Simulation summary

binary-encounter-Bethe (BEB) theory on Hartree-Fock orbitals with an ωB97M-V threshold gives gaseous Al(allyl)3 (name: tris(allyl)aluminium) (remark: not checked against measurements) a total EI cross section (10 eV) of 0.680 Å², a total EI cross section (12 eV) of 1.86 Å², a total EI cross section (15 eV) of 4.31 Å², a total EI cross section (20 eV) of 9.68 Å², a total EI cross section (30 eV) of 17.6 Å² and a total EI cross section (50 eV) of 24.0 Å².
HSE06 + Boltzmann transport with a constant mean free path gives trigonal NaCu4S4 (P-3m1) (r2SCAN-optimized geometry) (remark: the same calculation in r2SCAN missed its lab check; so anisotropic that a polycrystal's value can lie far from the mean; numerically unsure, as it hardly conducts in one direction) a weak-field ordinary Hall coefficient at 295 K with the magnetic field along the a axis of 7.99 ×10⁻¹⁰ m³/C, a weak-field ordinary Hall constant at 295 K for a c-axis field (positive if hole-like) of 10.3 ×10⁻¹⁰ m³/C and a direction-averaged ordinary low-field Hall coefficient RH at 295 K (negative for electrons) of 8.75 ×10⁻¹⁰ m³/C.
r²SCAN+rVV10//rev-vdW-DF2 predicts that the reaction Al(C2H5)(Cp)* → Al(C2H5)* + (Cp)* on Al/Ir-terminated IrAl(110) (remark: the same calculation in rev-vdW-DF2 missed its lab check; the barrier may be too low, as DFT didn't follow the whole path) has an energy barrier for the surface reaction from the adsorbed initial state of 1.40 eV.
scalar-relativistic MP2 predicts that the isolated neutral P–Bi diatomic system (lowest-lying state found, measured from the free-atom dissociation limit) (remark: not checked against measurements) has a pair potential V(r) at r = 0.5 Å of 1831.6 eV, a pair potential V(r) at r = 0.6 Å of 1047.4 eV, a pair potential V(r) at r = 0.7 Å of 631.6 eV, a pair potential V(r) at r = 0.8 Å of 386.4 eV and a pair potential V(r) at r = 0.9 Å of 241.2 eV.
B2GP-PLYP-D3(BJ)//ωB97X-D3(BJ) predicts that the gas-phase dissociative electron attachment e⁻ + ZnH(NMe2) → ZnH⁻ + NMe2 (remark: not checked against measurements) has a thermochemical reaction threshold ΔE(0 K) of 2.28 eV.
LDA on r²SCAN+rVV10 geometries predicts that a free-standing (011) film of 8 cation layers cut from polar orthorhombic (Pca21) HfO2 (polar axis c, with 1 H2O taken up on each face and 1 × (H⁺ taken off on the positive face and H⁺ added on the negative face) per 37 Å² cell) (remark: not checked against measurements; sensitive to the arrangement of H) has an E_vac(P+ face) − E_vac(P− face) of 0.22 eV.
r²SCAN ΔSCF predicts that a B_Si-H_i pair in 4H-silicon carbide (4H polytype, charge 0, on the Si site with 4 C at 1.89 to 1.90 Å, atom: C with 1 H at 1.09 Å and 3 Si at 1.86 Å, 1.1 Å from the defect) (remark: such values missed their lab check; it made C-H's shift too negative; r2SCAN's shift here is over 25% off that measured for like bonds) has a C 1s XPS chemical shift vs. the equivalent site in the defect-free crystal of 0.07 eV and a C 1s XPS chemical shift vs. the mean of all carbon sites in the defect-free crystal of 0.05 eV.
r²SCAN+rVV10 gives the reaction P=O + HF → P(F)-OH of one molecule with one P=O bond in BPSG (Si28B6P4O75 model, Si:B:P = 14:3:2) (at one 1.45 Å bond picked as typical, with the attacked P bonded to O at 1.45, O at 1.57, O at 1.57 and O at 1.58 Å, and the double bond's O to P at 1.45 Å, the 1st of 2 such, with the molecule beside it, before it reacts) (remark: the glass is a bond-switching model) a distance from the attacked P to the double bond's O of 1.47 Å, a P–F_mol distance at the attacked P of 3.14 Å, a F(molecule)–H(transferred) distance of 0.97 Å and a distance from the double bond's O to the transferred H of 1.60 Å.
r2SCAN gives Er on Cu's site in Cu2O (Pn-3m) a Bader charge on Er for defect charge state q = +2 of 2.05 e, a Bader charge on Er for defect charge state q = +1 of 2.03 e and a Bader charge on Er for defect charge state q = 0 of 2.00 e.
r²SCAN on r²SCAN+rVV10 geometries gives an N atom (bonded to 3 Si, and to Ir of the surface) of intact adsorbed trisilylamine on (2×2)-O_fcc/Ir(111) at θ_O = 0.25 (adsorbed at a surface density of 0.98 × 10¹⁴ per cm²) (remark: at best metastable, as a reacted form is lower) a Bader charge on N in the ground state of -2.15 e, a q_Bader(N) with the core hole (hole charge included) of -1.70 e and a gain in QTAIM electron population of the adsorbate due to the core hole (exaggerates the charge transfer) of 0.46.
r²SCAN+rVV10 predicts that single Pt atom on freestanding 1H-MoSe2 monolayer with one Se vacancy in the top Se layer (adsorption minimum, atom coming from beneath the sheet) has a net atomic charge of Pt from Bader analysis of -0.13 e, a m_Hirshfeld(Pt) of 0.00 μ_B, a net spin moment of 0 μ_B, a shortest platinum–selenium distance of 2.37 Å and a shortest platinum–molybdenum distance of 2.73 Å.
ωB97M(2)//PBE0-D3(BJ) predicts that the gas-phase reaction PH2(OiPr) → PH2 + OiPr (remark: not checked against measurements) has a bond-breaking enthalpy at 298 K of 341.4 kJ mol⁻¹.
TASK on r²SCAN geometries predicts that 3C-SiC (F-43m) with As on 6.25% of the Si sites (3.0×10²¹ cm⁻³) (periodic array of neutral dopants, at the undoped r2SCAN lattice, no spin-orbit coupling) (remark: not checked against measurements) has a doped-to-undoped band velocity ratio at the Fermi surface, corrected for supercell band folding of 0.97, a spectral weight retained by the unfolded band at EF of 99 %, a relative As weight in the band's Fermi-surface states of 8.5 % and a host band weight on the substitution site before doping (at the Fermi surface) of 4.7 %.
r2SCAN predicts that a Zn atom (bonded to 4 O; 3.94 Å from the defect) at an O vacancy (charge 0; the missing O was bonded to 2 In and 2 Zn; nearest metals Zn at 1.7 Å, In at 2.0 Å, Zn at 2.3 Å, In at 2.5 Å and In at 3.2 Å) in non-crystalline In–Ga–Zn oxide with [In]:[Ga]:[Zn] = 3:1:2 (remark: not checked against measurements; a learned potential made the glass; it may ionize in a larger cell; with the core hole its sign may differ) has a Zn 1s XPS binding energy shift (initial-state approximation) referenced to the mean of all Zn sites in the defect-free film of 0.13 eV and an initial-state chemical shift of the Zn 1s XPS binding energy from the same atom's defect-free value of -0.06 eV.
rev-vdW-DF2 predicts that interstitial B in the subsurface of Si-terminated CoSi2(111) (2.0 B atoms/nm², lowest-energy site within 2.58 Å below the surface) (remark: metastable, as a structure with a displaced host atom lies over 1 eV lower) has a maximum displacement of the host atoms of 0.68 Å and an energy penalty for host lattice deformation of 1.10 eV.
PBEsol gives TiBe12 (I4/mmm) (r2SCAN structure) a Sharvin conductance per unit area through the (001) plane of 0.796 ×10¹⁵ S/m², a Sharvin conductance per unit area through the (100) plane of 0.479 ×10¹⁵ S/m², a Sharvin conductance per unit area through the (110) plane of 0.506 ×10¹⁵ S/m², a Sharvin conductance per unit area through the (101) plane of 0.742 ×10¹⁵ S/m² and a Sharvin conductance per unit area through the (111) plane of 0.707 ×10¹⁵ S/m².
rev-vdW-DF2//r²SCAN+rVV10 predicts that β-Si3N4(0001) with 6.0 Cl and 6.0 NH per nm² and adsorbed H2O (coverage 0.67 per nm², reacted: split into OH (on Si) and HCl (with Cl from the surface, unbound), 1 O-H bond opened) (remark: not checked against measurements; other products may be lower) has an energy change on reactive adsorption of the gas-phase molecule (negative if exothermic) of -0.47 eV.
LC-ωPBE-D3(BJ)/SMD//B3LYP-D4 with no outer waters gives the substitution of NH3 for H2O in aqueous [Pt(NH3)3(H2O)]²⁺ to form [Pt(NH3)4]²⁺ (remark: the same calculation in ωB97M-V/SMD missed its lab check; the method's mean absolute error on like measurements is 8.8 log units) a common logarithm of the equilibrium binding constant at 25 °C of 12.8.
r2SCAN gives an ordered substitutional alloy with C occupying 1/8 of the Ga sites in gallium arsenide (GaAs) (F-43m) (neutral Ga7CAs8 supercell, space group F-43m, (111)[11-2] shear, all other stress components relaxed) an ε⊥ (normal to the slip plane) at shear strain γ = 1.4% of 0.0 %, an ε⊥ (normal to the slip plane) at shear strain γ = 3.5% of 0.0 %, an ε⊥ (normal to the slip plane) at shear strain γ = 7% of 0.1 %, an ε⊥ (normal to the slip plane) at shear strain γ = 10.5% of 0.2 %, an ε⊥ (normal to the slip plane) at shear strain γ = 14% of 0.3 % and an ε⊥ (normal to the slip plane) at shear strain γ = 17.5% of 0.3 %.
PBEsol predicts that a C_O-V_O pair in anatase titanium dioxide (in the lowest-energy configuration along its migration path) (remark: a rival form or path lies close; not checked against measurements) has a defect relaxation volume for q = 0 of 7.7 Å3.
HSE06 gives B-substituted wurtzite AlN (25% cation-site substitution) (stress-free, Al36B12N48 SQS supercell, one configuration) (remark: the same calculation in r2SCAN+rVV10 missed its lab check) an ordinary component of the high-frequency dielectric tensor, E ⊥ c of 4.31 and an ε∞ parallel to c of 4.48.
r²SCAN+rVV10 gives the reaction BH3(g) → BH2* + H* (dissociative adsorption) at the two atoms of one dimer (bare Ge and bare Ge) on clean Si(001)-(2×1) (2.36 nm² slab cell) a bond distance of the new B-Ge bond in the product state of 1.98 Å and a bond distance of the new H-Ge bond in the product state of 1.55 Å.
LDA gives wurtzite GaN co-doped with Zn (16.7% of cation sites) and Ti (16.7% of cation sites) ((0001) film, in-plane biaxial strain 0%, a single quasi-random Ga32Zn8Ti8N48 configuration) (remark: not checked against measurements) a k_t² of 2.7 %.
r²SCAN+rVV10 predicts that the reaction Cu(Me2amd)2* → Cu(Me2amd)2(g) (Me2amd = N,N'-dimethylacetamidinate) at the added Cu atom (originally bonded to 3 Cu) on Cu(111) slab with an adatom (lateral cell area of 1.37 nm²) (remark: not checked against measurements) has a ΔE_des of the etch product of 3.77 eV.
r²SCAN+rVV10 predicts that the reaction Si-O + H2 → Si-H + H-O of one molecule with one Si-O bond in a-SiOC (9 at.% C, H-free, Si42C10O64 supercell) (at the transition state for one 1.7 Å bond selected for low TS energy, attacked Si coordinated to 3 O and 1 C, leaving O to 2 Si at 125° to that bond) (remark: the glass is a bond-switching model) has a magnitude of the imaginary frequency with all other glass atoms fixed of 1140 cm-1, a Si–O distance for the scissile bond (attacked to departing atom) of 2.00 Å, a distance of the molecule's attacking hydrogen atom from the attacked silicon atom of 1.73 Å, a distance of the transferred hydrogen from the incoming molecule's attacking hydrogen of 0.98 Å and a distance of the transferred hydrogen atom from the leaving oxygen atom of 1.24 Å.
HSE06 ΔSCF on r²SCAN+rVV10 geometries predicts that a C atom (in CH3O3S; bonded to 3 H and S) of reacted MeSO3H (split into CH3O3S (on Si) and H (on O)) on dehydrated amorphous SiO2 with strained, exposed Si sites and 1.4 free OH/nm² (adsorbed at a surface density of 0.69 × 10¹⁴ per cm²) (remark: not checked against measurements; one small patch, and a learned potential made the glass; the surface is metastable, as it has a lower form; other products may be lower) has an EB(C 1s) − EB(C 1s, C bonded to 3 H and S in gas-phase MeSO3H) of 0.08 eV.
r2SCAN gives an O atom (bonded to 1 In, 1 Ga and 1 Zn; 3.36 Å from the defect) at interstitial H (charge +1; as a hydroxyl; nearest metals Ga at 2.4 Å, Ga at 2.5 Å, Ga at 2.5 Å, Ga at 2.6 Å and Zn at 2.8 Å) in amorphous InGaZnO4 with a low mass density of 5.24 g cm⁻³ (remark: such values missed their lab check; a learned potential made the glass; the sign means little, as η is near 1) a ¹⁷O C_Q of 4.14 MHz and a quadrupolar asymmetry of 0.94.
rev-vdW-DF2//r²SCAN+rVV10 predicts that the reaction C5H5* + H* → CpH (ligand's removal by adsorbed hydrogen; following CpH → C5H5* + H*) on bare Rh(111) (0.99 nm² cell) (remark: not checked against measurements; its electronic state is in doubt; r2SCAN+rVV10's magnetism here may be an artefact) has an energy barrier of 0.90 eV, a reverse activation energy from the adsorbed products of 0.23 eV and an overall barrier height, largest energy difference between any state and a later, higher one, counting desorption of 2.89 eV.
transition-state theory on optB88-vdW//r²SCAN+rVV10 predicts that the reaction MoO2Cl2 → MoO2Cl* + Cl* at a full inhibitor layer of butyltrihydroxysilane (bound by Si(nBu)(OH)3 → SiC4H11O3* + ½ H2; 5.6 per nm²), less one molecule per cell, on pristine TiN(100) (1.78 nm² surface unit cell, gas-phase pressure of 10 Pa) (remark: not checked against measurements; from a constrained structure, not a true saddle; the product can fall back, so it assumes a further step that takes 1 s; with estimated vibrations) has a common logarithm of the net per-site reaction rate in s⁻¹ at 250 °C, competition from other reactions ignored of -10.4, a common logarithm of the net per-site reaction rate in s⁻¹ at 400 °C, competition from other reactions ignored of -11.2 and a common logarithm of the net per-site reaction rate in s⁻¹ at 550 °C, competition from other reactions ignored of -11.7.
r²SCAN+rVV10 gives single-atom Cd on a suspended graphene sheet with a 4O-substituted divacancy rim (remark: this method missed its lab check) an Eb at the lowest-energy site, relative to the free atom (positive = bound) of 0.19 eV, a transition-state energy for penetration relative to the free atom of 2.55 eV, an E_f at the lowest-energy site (μ_Cd = bulk Cd) of 1.13 eV, a ΔETS for passing through the sheet (ref. bulk Cd) of 3.87 eV, an energy relative to an adatom on the pristine sheet at its deepest site of -0.02 eV and an energy relative to an adatom on the pristine sheet at the transition state for passing through of 2.72 eV.
LAK + Landauer transport gives interstitial C at the asymmetric 86° grain boundary (8 -9 1 5)/(4 -3 -1 -15) in hcp Ru (site ranked 26 of 84 from the most stable by a learned potential, 0.97 solute atoms per nm²) (remark: the same calculation in r2SCAN missed its lab check on pure metals' clean boundaries) a solute-induced increase in specific grain boundary resistance of -0.016 fΩ m², a resistance-area product of 0.806 fΩ m², a ⟨R⟩ for electrons impinging from the (8 -9 1 5) grain of 54.0 %, a ⟨R⟩ for electrons impinging from the (4 -3 -1 -15) grain of 60.0 % and a Landauer–Büttiker conductance per unit area of 0.7071 ×10¹⁵ S/m².
transition-state theory on rev-vdW-DF2//r²SCAN+rVV10 gives the reaction MoOCl4 → MoOCl3* + Cl* at a full inhibitor layer of butylphosphonic acid (bound by BuPO3H2 → PC4H10O3* + ½ H2; 5.4 per nm²) on clean tungsten (110) surface (1.48 nm² surface unit cell, gas-phase pressure of 10 Pa) (remark: not checked against measurements; each molecule is taken to wait as the bound ion; from a constrained structure, not a true saddle; the adsorbed precursor is ionized, so this holds only at about one per cell; the inhibitors move aside, over an unknown barrier; the top may be a constrained point on the way into the layer; with estimated vibrations) an Arrhenius activation energy referenced to the adsorbed state at 400 °C of 1.56 eV, a log10(k/s⁻¹) from the adsorbed state at 400 °C of 0.5 and a log10 of the site-normalised forward rate (s⁻¹) at 400 °C, reverse step neglected of 0.4.